First-principles data

formula; system; functional; remark; infrared intensity (per cell, field normal to the surface) [km/mol]
hydrogen-terminated Si(001) 2×1 surface; "band of the twist of SiH2 bonded to two Si (2 modes per cell) at the reacting site before the step H* + H* → H2(g) (with both atoms from the first of two neighbouring top atoms that aren't dimerised (SiH-H and SiH-H); each site atom also has an outer H), slab model with a cell area of 2.4 nm²"; DFT-PBEsol; not checked against measurements; 0.0
SiO2(101) (α-cristobalite, 4.9 single silanols/nm²); band of the O-H stretch of OH bonded to Hf (one mode per cell) at the reacting site after the step Hf-O-H* + HfCl4 → Hf-O-HfCl3* + HCl (earlier: HfCl4 binds at O-H and loses Cl as HCl, then H2O replaces the grafted group's Cl with OH, releasing HCl (three times)), slab model with a cell area of 1.6 nm²; DFT-PBEsol; "not checked against measurements; the product may have lower forms"; 36